DFT results

interstitial N<sub>2</sub> in an amorphous In–Ga–Zn oxide with atomic ratio In:Ga:Zn = 2:3:1, cavity-adjacent position occupied in the 0 charge state by molecular N<sub>2</sub>, both N atoms uncoordinated by metal, ε<sub>F</sub> at the CBM, chemical potential taken from N<sub>2</sub> gas
functional: HSE06
remark: a learned potential made the glass; not checked against measurements; without dispersion; one site in one model
E<sub>form</sub>, charge state 0: 1.41 eV

(111)-oriented CoSi<sub>2</sub> with a bare surface ending in the atomic planes Si, Co, Si, surface Si atom (bonded to 3 Co and 3 Si, and to O of the adsorbate; 0.1 Å above the adsorbate-free surface's top heavy atom; one of 2 alike) beside intact adsorbed O2, at a coverage of 0.91/nm²
functional: RPBE ΔSCF on r²SCAN+rVV10 geometries
remark: its lab check passed, but had no case like this; at best metastable, as a reacted form is lower; a bond of the surface opens
E<sub>B</sub>(Si 2p3/2) (E<sub>F</sub> = 0, calibrated to one experimental line): 99.44 eV
silicon 2p3/2 core-electron binding energy shift (ΔCEBE) from the same level in the substrate: -0.06 eV

the gas-phase reaction ZrCl4(py) → ZrCl4 + pyridine, py: pyridine
functional: a collision-limit estimate on r²SCAN-D4//PBE0-D3(BJ)
remark: not checked against measurements
upper limit of log10 k∞ (k∞ in s⁻¹) at 200 °C: 8.0
upper limit of log10 k∞ (k∞ in s⁻¹) at 300 °C: 9.7
upper limit of log10 k∞ (k∞ in s⁻¹) at 400 °C: 10.9

gaseous IrCp(cod), name: (1,5-cyclooctadiene)(cyclopentadienyl)iridium
functional: B2GP-PLYP-D3(BJ)//ωB97X-D3(BJ)
remark: not checked against measurements
first vertical ionization energy: 7.17 eV
adiabatic ionization potential: 6.78 eV

P21/c ZrO<sub>2</sub> co-doped with 12.5% Al on the cation sublattice and 6.25% F on the anion sublattice, stress-free, Zr<sub>28</sub>Al<sub>4</sub>O<sub>60</sub>F<sub>4</sub> SQS supercell, one configuration
functional: LDA
remark: not checked against measurements
calculated bandgap energy (counting any defect levels): 3.7 eV

second intermediate in the aqueous cleavage of the Ge-O bond of Ge(OH)3-OGe(OH)3 (a cluster model of GeO2) by water, 3 further explicit waters, in pure water, associative path; at this point: adduct
functional: ωB97M-V/SMD//B3LYP-D4
Wiberg bond index of the Ge–O bond to the leaving group: 0.55
IAO charge on the central Ge atom: 1.72 e
q<sub>IAO</sub>(leaving O): -0.96 e

CsCl-type LuPd (Pm-3m), r2SCAN structure
functional: LAK
ballistic-limit conductance per cross-sectional area, current crossing the (001) plane: 0.794 ×10¹⁵ S/m²
ballistic-limit conductance per cross-sectional area, current crossing the (110) plane: 0.901 ×10¹⁵ S/m²
ballistic-limit conductance per cross-sectional area, current crossing the (111) plane: 0.944 ×10¹⁵ S/m²

a-InGaZnO (In:Ga:Zn = 5:1:6), O atom (neighbours Zn at 2.11 Å (which has 4 O), In at 2.14 Å (5 O), In at 2.15 Å (4 O), In at 2.17 Å (6 O); 2.61 Å from the defect) at an O vacancy (charge +1; the missing O was bonded to 1 In and 3 Zn; nearest metals Zn at 1.8 Å, In at 2.0 Å, Zn at 2.5 Å, Zn at 2.8 Å and Zn at 3.7 Å)
functional: LAK on r²SCAN geometries
remark: a learned potential made the glass; it may ionize in a larger cell; this form is never the stable one in HSE06
integrated s spin density within the atom's PAW sphere: 0.008 electrons
p-orbital spin population in the atom's PAW sphere: 0.070 electrons

freestanding ZrO<sub>2</sub> membrane with (001) faces and 6 cation layers, derived from the tetragonal P42/nmc polymorph, 1 O removed from each face of the 26 Å² slab cell with 2 Cl added for each one, indexed using cell edges of 3.6, 3.6 and 5.2 Å
functional: HSE06 on r²SCAN+rVV10 geometries
remark: not checked against measurements
E<sub>rel</sub> of the parent crystal (reference: bulk monoclinic P21/c): 95.3 meV per cation

CaRhSn<sub>2</sub> (Cmcm, orthorhombic), DFT-r2SCAN optimised structure, a<sub>0</sub> < c<sub>0</sub> < b<sub>0</sub>
functional: r²SCAN + spin-orbit coupling
ballistic-limit conductance per cross-sectional area, current crossing the (111) plane: 0.427 ×10¹⁵ S/m²

rutile TiO<sub>2</sub> supercell (8 formula units) containing 1 oxygen vacancy and 2 Al substituting for Ti, epitaxial (101) film at 50% of the coherent strain on IrO<sub>2</sub>, lowest in energy of the configurations tested, P1, referred to ideal rutile axes
functional: PBEsol
remark: the same calculation in r2SCAN+rVV10 missed its lab check; r2SCAN+rVV10 missed a lab check of how strain shifts anatase's soft mode; undoped rutile TiO2 comes out much too soft
polar soft-mode frequency ω<sub>SM</sub> along a: 264 cm⁻¹
soft-mode frequency along the b axis: 264 cm⁻¹
soft TO mode frequency for E ∥ c: 128 cm⁻¹
Δε<sub>soft</sub>/ε<sub>ion</sub> along a: 0.16
fractional soft-mode contribution to ε<sub>ion</sub> along b: 0.17
soft-mode fraction of the ionic dielectric constant along c: 0.41

AbC AbC stacking configuration of the parallel PtSe<sub>2</sub>-on-SnS<sub>2</sub> bilayer, site letters run upward, cations lowercase and anions uppercase, layers constrained to equal in-plane lattice constants
functional: rev-vdW-DF2
remark: not checked against measurements
electrostatic potential step Δφ across the slab (vacuum above minus below): 10.2 mV
interlayer shear phonon frequency with the layers treated as rigid: 21.4 cm⁻¹
interlayer breathing frequency ω<sub>LB</sub> in the rigid-layer model: 26.8 cm⁻¹